W-substituted α-Ga2O3 (R-3c) ([W] = 1.3×10²¹ cm⁻³, 3.12% of Ga sites), periodic array of neutral dopants, at the undoped r2SCAN lattice, a competing form, site symmetry 3 by r2SCAN (remark: not checked against measurements) -> ΔE with respect to the energetically preferred structure of site symmetry 3 1.63 eV, mean NN distance d_NN of W 2.050 Å, smallest interatomic separation between W and its nearest neighbors (NN) 2.016 Å, longest first-neighbour distance around the tungsten atom 2.084 Å, W off-centering distance 0.05 Å